Calculated properties

Ru-Ir-Ni-Al compound Ru3IrNi2Al6 (P4mm), neutral aluminum antisite on the nickel site (site 2 of 2), cell size N_atoms = 24 by DFT-PBEsol => electronic density of states near the Fermi level (within about 0.4 eV) 0.355 states/eV per atom
hafnium tantalum chromium nitride HfTaCr4N6 (P3m1) by AM05 (remark: not the ground state) => electronic density of states near the Fermi level (within about 0.4 eV) 0.635 states/eV per atom, spin polarization near the Fermi level 30.78 %, highest spin moment of any atom 1.867 μ_B
hafnium zirconium tantalum selenide HfZrTaSe6, neutral vacant selenium site (next to 1 Hf and 2 Zr) in a sheet, cell size N_atoms = 27 by DFT-PBE => electronic density of states near the Fermi level (within about 0.4 eV) 0.388 states/eV per atom
zirconium titanium nitride ZrTi2N3 (I4/mmm), manganese atom occupying a titanium lattice site, 1/10 substitution by DFT (r2SCAN) => electronic density of states near the Fermi level (within about 0.4 eV) 0.362 states/eV per atom, spin polarization near the Fermi level -4.86 %, net spin magnetic moment per cell 3.946 μ_B, highest spin moment of any atom 3.765 μ_B
potassium zirconium tungsten oxide K2ZrWO6 (P4/mmm), nitrogen atom occupying an oxygen lattice site (next to 2 W), doped with 8.33% nitrogen by DFT-PBE (remark: doubtful) => electronic density of states near the Fermi level (within about 0.4 eV) 0.229 states/eV per atom
SrAg4SbBi (R3m), magnesium atom occupying a silver lattice site (next to 9 Ag, 1 Bi, 3 Sb and 1 Sr), 1/16 substitution by DFT-PBEsol => electronic density of states near the Fermi level (within about 0.4 eV) 0.199 states/eV per atom
Li-Pd-Ga compound LiPdGa2 (Fm-3m), neutral vacant lithium site, cell size N_atoms = 32 by WC => electronic density of states near the Fermi level (within about 0.4 eV) 0.246 states/eV per atom
niobium molybdenum tungsten selenide NbMo2WSe8 (Pmm2) by rVV10 => electronic density of states near the Fermi level (within about 0.4 eV) 0.368 states/eV per atom, mixing enthalpy with respect to Pmm2 NbW3Se8 and Pmm2 NbMo3Se8 -0.504 meV atom⁻¹
W2MoC3 (P-6m2) by DFT-PBE => electronic density of states near the Fermi level (within about 0.4 eV) 0.182 states/eV per atom
ordered TaWGe0.5Si3.5 (Cm), arsenic atom occupying a silicon lattice site (site 5 of 7), doped with 3.57% arsenic by DFT (r2SCAN) => electronic density of states near the Fermi level (within about 0.4 eV) 0.221 states/eV per atom
ordered Ta0.25Nb0.75As0.25P0.75 (Pmm2), neutral vacant niobium site (next to 4 As and 2 P), cell size N_atoms = 32 by DFT-PBE => electronic density of states near the Fermi level (within about 0.4 eV) 0.406 states/eV per atom
W-Mo compound W3Mo4 (R3m), tantalum atom occupying a tungsten lattice site (next to 4 Mo and 4 W), 1/12 substitution by rVV10 => electronic density of states near the Fermi level (within about 0.4 eV) 0.534 states/eV per atom
Al3N2P (P3m1) by DFT (r2SCAN) => electronic density of states near the Fermi level (within about 0.4 eV) 0.092 states/eV per atom
Ti2Ta3Nb2C7 (R3m), B substituting for C (site 3 of 7), 14.3% B by DFT-PBEsol => electronic density of states near the Fermi level (within about 0.4 eV) 0.313 states/eV per atom
V2AlC MAX phase (P6_3/mmc) by revTPSS => electronic density of states near the Fermi level (within about 0.4 eV) 0.543 states/eV per atom
PdNiGeSi (Pmc2_1) by DFT (r2SCAN) => electronic density of states near the Fermi level (within about 0.4 eV) 0.269 states/eV per atom